We ran DFT-HSE06 on monoclinic SnMnCu₂TeSe₃ (Cm, no. 8) and found that its largest local magnetic moment (spin contribution) is 4.548 μB.